{"compound": "Mg diffusion along the Σ5 (210)[001] symmetric tilt grain boundary in fcc Al", "method": "RPBE", "remark": "the same calculation in r2SCAN missed its lab check", "E_a along [001], with any defect formation energy included [eV]": 0.96, "E_a along [1-20], with any defect formation energy included [eV]": 1.12, "activation energy difference relative to bulk diffusion, along the easiest direction [eV]": -0.22, "ΔQ + E_seg for the direction of lowest activation energy, with ΔQ = Q_gb − Q_bulk [eV]": -0.56}
{"compound": "amorphous InGaZnO4 with no adsorbates", "system": "band of the antisymmetric C-H stretch of CH3 bonded to two Zn (the higher in wavenumber of 2 such; one mode per cell) at the reacting site after the step AlMe2* → AlMe* + Me* (earlier: AlMe3 monomer dissociates at its bond to Me), cell area 1.2 nm²", "method": "rev-vdW-DF2", "remark": "not checked against measurements; one small patch, and a learned potential made the glass; the product may have lower forms", "infrared band strength per cell for out-of-plane polarisation [km/mol]": 0.6}